Simulation summary

L12 NbRh₃, +3% biaxial strain in the (110) plane
functional: WC
remark: without LO-TO splitting
highest Γ-point phonon frequency: 228 cm⁻¹

Sn2Se3 (space group R-3m)
functional: r2SCAN+rVV10
remark: without LO-TO splitting
highest Γ-point phonon frequency: 215 cm⁻¹

CaYCuAl (space group F4̄3m, #216)
functional: r²SCAN
remark: without LO-TO splitting
highest Γ-point phonon frequency: 247 cm⁻¹

In₂BAs₂Sb (space group Imm2, #44)
functional: r²SCAN
remark: without LO-TO splitting
highest Γ-point phonon frequency: 581 cm⁻¹

Si₃C₂ (space group Cm, #8), +1.6% biaxial strain in the (001) plane, other dimensions held
functional: PET-OMAD-S (machine-learned potential)
remark: without LO-TO splitting
highest Γ-point phonon frequency: 952 cm⁻¹

Zr₂Ti₂PbSb (space group I4mm, #107)
functional: PBEsol
remark: without LO-TO splitting
highest Γ-point phonon frequency: 293 cm⁻¹

Cd5S3Te2 (space group Imm2)
functional: PBEsol
remark: without LO-TO splitting
highest Γ-point phonon frequency: 287 cm⁻¹

In₄P₃Sb (space group Amm2, #38), +1.5% biaxial strain in the (100) plane, other dimensions held
functional: r²SCAN
remark: without LO-TO splitting
highest Γ-point phonon frequency: 295 cm⁻¹

Sr4Sb2O (space group I4mm), +2% uniaxial strain along [001]
functional: r²SCAN
remark: without LO-TO splitting
highest Γ-point phonon frequency: 295 cm⁻¹

Ta₂Ge (space group I4/mmm, #139)
functional: HSE06
remark: without LO-TO splitting
highest Γ-point phonon frequency: 199 cm⁻¹

bismuth oxysulphide (space group P3̄m1, #164), +2% biaxial strain in the (0001) plane, other dimensions held
functional: r²SCAN
remark: without LO-TO splitting
highest Γ-point phonon frequency: 383 cm⁻¹

CsRb2InBr4 (space group P2/m), +1.2% uniaxial strain along [010]
functional: PBEsol
remark: without LO-TO splitting
highest Γ-point phonon frequency: 101 cm⁻¹

wurtz-stannite Ag₂CdSiS₄, -0.8% biaxial strain in the (010) plane
functional: r²SCAN
remark: without LO-TO splitting
highest Γ-point phonon frequency: 523 cm⁻¹

LiAgS (space group F4̄3m, #216)
functional: LDA
remark: without LO-TO splitting
highest Γ-point phonon frequency: 278 cm⁻¹

Ta₅Au (space group Cmmm, #65)
functional: r²SCAN
remark: without LO-TO splitting
highest Γ-point phonon frequency: 183 cm⁻¹

Y₄Ga₂Al (space group R3̄m, #166)
functional: PBEsol
remark: without LO-TO splitting
highest Γ-point phonon frequency: 239 cm⁻¹